Simulation summary

At the r²SCAN+rVV10 level, a polar o-phase (Pca21) ZrO2 (101) film with 8 layers of metal ions and vacuum on both sides (polar along c, each face carrying 2 H2O per 37 Å² surface cell) (remark: not checked against measurements; it may have no barrier to the lower form; only metastable) shows a mean bond length of OH bound to 2 cations (at the polarization's negative face) of 2.23 Å, a mean Bader charge of OH bound to 2 cations (at the polarization's negative face) of -0.72 e, a mean bond length of H2O bound to 1 cation (at the polarization's negative face) of 2.27 Å and a mean Bader charge of H2O bound to 1 cation (at the polarization's negative face) of 0.03 e.